Calculated properties

Compound; Space group; Method; Shear modulus [GPa]; E-modulus [GPa]
cubic ordered Ge0.9375Si0.0625; F-43m, No. 216; r²SCAN; 56; 134
monoclinic Zn6Ge5SiAs12; C2, No. 5; r²SCAN; 45; 111